DFT results

Q: What does DFT-HSE06 give for a near-interfacial (V_O + 2 H) defect in the a-Al₂O₃/bixbyite In₂O₃(001) heterostructure (located in bixbyite-type In₂O₃ at a distance of 7.3 Å from interface 1) (remark: one site in one model; not checked against measurements)?
A: The binding energy (positive if bound) relative to 2 free H atoms (charge +2 before and after) is 4.91 eV and the binding energy (positive if bound) relative to 2 free H atoms (Fermi level at the CBM of bixbyite In2O3) is 4.91 eV.

Task: estimate the RPBE//rev-vdW-DF2 result for SiN(CH3)2 adsorbed on Ru/Si-terminated CsCl-type RuSi(110) (remark: the same calculation in rev-vdW-DF2 missed its lab check).
Answer: formation energy (against CH4(g), NH3(g), SiH4(g) and H2(g)) 1.40 eV

Q: What does optB88-vdW//rev-vdW-DF2 give for the reaction CH3OH* + Cl* → CH3O* + HCl* on W(110) (remark: the same calculation in rev-vdW-DF2 missed its lab check)?
A: The activation barrier from the separately adsorbed reactants is 1.31 eV.

Task: estimate the ωB97M-V//ωB97X-D3(BJ) result for gaseous AlCl2(NCMe) (name: (acetonitrile)dichloroaluminium) (remark: not checked against measurements).
Answer: adiabatic ionization energy 5.55 eV

Task: estimate the r2SCAN ΔSCF on HSE06 geometries result for an Al atom (bonded to 4 O at 1.74 to 1.79 Å; 4.9 Å into the amorphous Al2O3 from the interface) in a stack of Al₂O₃/Ge(001) (remark: atoms' shifts narrowly missed their lab check; one small model of the interface; the frozen core made Al's shifts 12% off in test molecules).
Answer: core-level Al 2p binding-energy shift (relative to the mean line inside the amorphous Al2O3) -0.04 eV

Task: estimate the RPBE//r2SCAN+rVV10 result for the etch step (*O)SiF3 + HF(g) + NH3(g) → *OH + NH3(g) + SiF4(g) (HF breaking the last Si-O back bond, with NH3 as the proton's relay; once the site has reacted with 2 HF) on amorphous SiO2 with 4.1 OH per nm² (at a site where one Si atom starts bonded to F at 1.56, F at 1.57, F at 1.57, O at 1.60 Å, 1.45 nm² cell) (remark: r2SCAN+rVV10 missed its lab check on barriers; one patch of a glass that a learned potential made; one site of one small amorphous model; the surface is metastable, as it has a lower form).
Answer: activation barrier (from an intermediate) 0.28 eV, transition-state energy (relative to the separated reactants) -0.40 eV, reverse barrier (from an intermediate) 0.44 eV and overall barrier (largest rise from any state to a later one, desorption included) 0.41 eV

Q: What does r2SCAN on r2SCAN+rVV10 geometries give for the reaction Si-N + HBr → Si-Br + H-N of one molecule with one Si-N bond in amorphous SiCN:H dielectric whose H atomic fraction is 39% (represented by Si₃₆N₂₂C₂₈H₅₄) (for cleavage of one typical 1.76 Å bond between the Si under attack (bound to 1 H, 1 N, 2 C) and the departing N (bound to 3 Si, at 106° and 117° to that bond)) (remark: barely checked against measurements; the glass is a bond-switching model; probably about 0.2 eV too low, to judge by coupled cluster on molecules; the highest of 2 saddles; next to no barrier is left with zero-point energy)?
A: The activation barrier (from the molecule's lowest state beside the bond) is 0.01 eV.

Q: What does HSE06-D3(BJ)//r2SCAN+rVV10 give for the reaction GeH4(g) + H* → GeH3* + H2(g) (exchange with a surface group; the molecule's Ge atom gives one of its own H atoms to the leaving group, and takes the surface's) at a surface Si atom on H-covered Si(001)-2×1 (2.36 nm² simulation cell) (remark: not checked against measurements)?
A: The adsorption energy before reaction (negative if bound) is -0.30 eV, the reaction energy (from the separated reactants to the separated products) is -0.41 eV, the reaction energy (from the separated reactants to the adsorbed products, before desorption) is -0.46 eV and the desorption energy of the gaseous product is 0.05 eV.

Task: estimate the DFT-HSE06 result for N on O's site in amorphous InGaZnO4 (mean over 3 sites with 2 Ga + 1 Zn around the replaced O) (remark: a learned potential made the glass; not checked against measurements, and a related check on crystals missed).
Answer: transition level above valence band (+1/-1) 1.64 eV

Task: estimate the r2SCAN+rVV10//rev-vdW-DF2 result for the reaction H2* + Br* → HBr* + H* on Si-terminated C54-TiSi2(111) (remark: the same calculation in rev-vdW-DF2 missed its lab check; DFT didn't follow the whole path).
Answer: activation barrier from the separately adsorbed reactants 0.96 eV

Task: estimate the HISS result for the Cl_O defect in a-In-Ga-Zn-O with a cation ratio of In:Ga:Zn = 10:1:1 (at an O site originally bonded to In at 2.08 Å, Zn at 2.09 Å, In at 2.11 Å, In at 2.52 Å, Fermi level at the conduction band minimum, against ½Cl2 and ½O2) (remark: a learned potential made the glass; not checked against measurements; one site in one model; may include the glass's own relaxation).
Answer: formation energy (charge +1) 1.06 eV

Task: estimate the PBE0-D3(BJ) on r2SCAN+rVV10 geometries result for the reaction Si-C + HF → Si-F + H-C of one molecule with one Si-C bond in amorphous SiOCN with 11 at.% H (Si₄₀O₄₀N₁₈C₁₀H₁₄ model) (at a single typical bond 1.88 Å long, where the attacked Si has 2 Si–O, 1 Si–N and 1 Si–C bonds and the leaving C has 2 C–H and 2 C–Si bonds, the reacting one at 106°, 106° and 129° to the others) (remark: barely checked against measurements; the glass is a bond-switching model; probably about 0.2 eV too low, to judge by coupled cluster on molecules).
Answer: transition-state energy (relative to the free gas and the empty glass) 1.68 eV and activation barrier (from the molecule's lowest state beside the bond) 1.98 eV

Q: What does HSE06 on r2SCAN geometries give for R3m InGaZnO₄ with 11.1% of the In atoms replaced by Zr (1.4×10²¹ cm⁻³) (crystal with separate Ga and Zn layers, neutral dopants in a periodic supercell, undoped r2SCAN lattice parameters, without SOC) (remark: not checked against measurements)?
A: The number of free electrons per dopant is 1 and the calculated band gap of the undoped host is 2.995 eV.

Task: estimate the PBEsol ΔSCF on r2SCAN+rVV10 geometries result for a Si atom (bonded to 3 H and N) of intact adsorbed SiH3(NiPr2) on bare RuAl(110) (coverage 1.00 per nm²) (remark: not checked against measurements; at best metastable, as a reacted form is lower; the hole is probably overscreened in this small cell; a charge-transfer final state, so the main line may lie higher).
Answer: core-level Si 2p3/2 binding-energy shift (relative to Si bonded to 3 H and N in gaseous SiH3(NiPr2), after adding the adsorbate-free surface's work function) -0.56 eV

Q: What does DFT-r2SCAN give for a phosphorus dopant on a hafnium site in monoclinic HfO₂ (total magnetization (μB): 0 for q = +1, 1 for q = 0, metastable minimum for q = +1) (remark: one charge is never the lowest (negative U); the carrier changes its orbital on the way; one vibration describes it poorly; from an extrapolated curve; such barriers missed their lab check, and real ones can be far lower)?
A: The classical capture barrier from the configuration-coordinate curves (electron capture at charge +1) is 0.19 eV and the Marcus capture barrier (electron capture at charge +1) is 0.02 eV.

Q: What does DFT-PBEsol give for wurtzite Al0.67Sc0.33N with Zn on 2.08% of the cation sites and Hf on 2.08% of the cation sites (stress-free, one quasi-random Al30Sc16HfZnN48 cell) (remark: not checked against measurements)?
A: The lattice constant a is 3.284 Å and the lattice constant c is 4.973 Å.

Q: What does LAK on r2SCAN geometries give for an In atom (bonded to 5 O; to 6 O without the defect; 2.46 Å from the defect) at interstitial H (charge +1; as a hydroxyl; nearest metals In at 2.5 Å, Ga at 2.6 Å, In at 2.7 Å, In at 2.7 Å and In at 2.8 Å) in amorphous oxide with a metal composition of In:Ga:Zn = 3:1:1 (remark: such values missed their lab check, which had only other elements; a learned potential made the glass)?
A: The quadrupole coupling C_Q of ¹¹⁵In is 275 MHz.

Q: What does RPBE//r2SCAN+rVV10 give for the reaction OH(surface) + 1/2 Cl2(g) → Cl(surface) + 1/2 O2(g) + 1/2 H2(g) on hydroxylated β-Ga₂O₃(010) surface (5.8 terminal OH nm⁻², 5.8 bridging OH nm⁻²) after substitution of Cl for 5.8 OH nm⁻² (in-plane supercell area: 1.37 nm2) (remark: not checked against measurements)?
A: The mean reaction energy (from zero up to this coverage) is 1.16 eV.

Q: What does DFT-r2SCAN give for the Σ5 (740)_1/(810)_2 ATGB (rotation axis [001]) in FCC Rh?
A: The radius of the largest interstitial hole, to the nearest nucleus is 2.19 Å.

Task: estimate the DFT-HSE06 result for a nickel dopant on an aluminum site in ordered Ga₀.₁₂₅Al₀.₈₇₅N in Cm (ordered-alloy cell, site 2a, N coordination number 4, mean interatomic distance to these N atoms 1.90 Å) (remark: less sure for a partly filled d or f shell; the host's gap may be too narrow; this method missed its lab check).
Answer: transition level above valence band (+1/0) 0.12 eV, transition level below conduction band (+1/0) 5.11 eV, transition level above valence band (0/-1) 2.09 eV, transition level below conduction band (0/-1) 3.14 eV, transition level above valence band (-1/-2) 4.69 eV and transition level below conduction band (-1/-2) 0.54 eV

Task: estimate the rev-vdW-DF2//r2SCAN+rVV10 result for the etch step *RuF5 + *F → RuF6(g) (the Ru is an adatom, and takes F from the terrace) on Ru(0001) at a terrace loading of 1.0 F/nm² (in-plane supercell area: 1.01 nm2) (remark: not checked against measurements; the open-shell product is less sure).
Answer: reaction energy (to the separated products) 5.56 eV and desorption energy of the gaseous product (from its lowest adsorbed form found) 4.15 eV

Q: What does transition-state theory on HSE06-D3(BJ)//r2SCAN+rVV10 give for the reaction N-H* + Hf(NMe2)4 → N-Hf(NMe2)3* + HNMe2 (Hf(NMe2)4 = tetrakis(dimethylamido)hafnium) at a full inhibitor layer of 2,2,6,6-tetramethyl-3,5-heptanedione (enol) (bound by Hthd + NH2* → C11H19O2* + NH3; 1.7 per nm²) on amorphous Si3N4 with 4.3 NH2 and 4.3 NH per nm² (1.16 nm² cell, gas at 10 Pa) (remark: not checked against measurements; from a constrained structure, not a true saddle; its edge-sharing tetrahedra may be unusually reactive; one patch of a glass that a learned potential made; the final products' energy is unknown; the slab has a lower form; with estimated vibrations)?
A: The log10 of the net rate per site in s⁻¹, ignoring competing reactions (150 °C) is -73.0, the log10 of the net rate per site in s⁻¹, ignoring competing reactions (250 °C) is -60.3 and the log10 of the net rate per site in s⁻¹, ignoring competing reactions (350 °C) is -51.7.

Q: What does DFT-r2SCAN give for a rhenium dopant on an aluminum site in ScAl₃ in Pm-3m (remark: not checked against measurements)?
A: The formation energy relative to that of Re's most stable site (extreme Al-rich limit, where a native defect costs no energy) is 0.54 eV, the formation energy relative to that of Re's most stable site (extreme Sc-rich limit, where a native defect costs no energy) is 0.00 eV and the formation energy relative to that of Re's most stable site (chemical potentials midway between their two extremes) is 0.00 eV.

Q: What does PBE0-D3(BJ) on r2SCAN+rVV10 geometries give for the reaction Si-O + H2 → Si-H + H-O of one molecule with one Si-O bond in HfSiO₄ in non-crystalline form (lowest-lying among such bonds considered) (remark: the same calculation in r2SCAN+rVV10 missed its lab check on reaction energies; a learned potential made the glass; the search is unsure in glasses with a metal; the attacked bond doesn't fully break)?
A: The reaction energy (from the free gas and the empty glass, negative if favourable) is 0.06 eV.